rVV10 run on Nb2SiGeSe2 (space group P-4m2) (remark: doubtful: the reference from which the result counts may be unsound) finished: ΔE_mix vs. P4/nmm NbSiSe and P4/nmm NbGeSe = 5.085 meV atom⁻¹